Calculated properties

[DFT-PBE] ScBiSb₂Se₂Te₄, atomically thin sheet, ε_xx = +3%, other strain components zero, x ∥ shortest lattice vector: CBM effective mass = 0.18 m₀
[DFT (LDA)] Li4PCl (R-3m): CBM effective mass = 0.31 m₀
[DFT-PBEsol] tetragonal ordered SrHf₀.₅Ti₀.₅O₃ (P4/mmm): CBM effective mass = 0.61 m₀
[DFT (LDA)] trigonal LaScO₃ (lanthanum scandate) (P3m1): CBM effective mass = 0.94 m₀